DFT results

| crystal | system | theory | remark | smallest bonded Ni–Ni distance [Å] | longest Ni–Ni bond [Å] | substrate–adsorbate bond distance d(Ni–Cl) [Å] |
|---|---|---|---|---|---|---|
| bare Ni(111) slab | surface Ni atom (bonded to 9 Ni, and to Cl of the adsorbate; level with the adsorbate-free surface's top heavy atom; one of 3 alike) beside reacted MoO2Cl2 (split into ClMoO2 (on Ni) and Cl (on Ni)), coverage 1.20 per nm² | r2SCAN+rVV10 | other products may be lower | 2.41 | 2.51 | 2.28 |